Calculated properties

| crystal | case | theory | remark | uncorrected reaction energy for adding oxygen to the stoichiometric interface from O2 at 0 K [eV per O added] |
|---|---|---|---|---|
| zero-bias junction of FE ZrO2(001) (Pca2_1) with Ti-terminated TiN(111) on both sides | 8 cation planes thick, rock-salt TiN strained to fit the film, abrupt single-domain model, polarization counted from cubic fluorite, with 1 O added for each outermost cation at its top interface, polarized away from the top interface | PBEsol with a finer k-mesh on r²SCAN+rVV10 geometries | not checked against measurements; includes any change in the interface's reconstruction | -4.88 |
| short-circuited Ir(111)/Hf0.5Zr0.5O2(111)/Ir(111) capacitor with the film in the ferroelectric Pca2_1 phase | 6 cation planes thick, ordered alloy, fcc Ir strained to fit the film, abrupt single-domain model, polarization counted from cubic fluorite, with 1/2 O added for each outermost cation at its top interface, polarized away from the top interface | PBEsol with a finer k-mesh on r²SCAN+rVV10 geometries | not checked against measurements; includes any change in the interface's reconstruction | -1.28 |
| short-circuited Mo(110)/ZrO2(001)/Mo(110) capacitor with a polar Pca2_1 film | 8 cation planes thick, bcc Mo strained to fit the film, abrupt single-domain model, polarization counted from cubic fluorite, with 1 O added for each outermost cation at its top interface, polarized toward the top interface | r²SCAN+rVV10 | not checked against measurements; an energy is sensitive to the k-mesh; includes any change in the interface's reconstruction | -4.30 |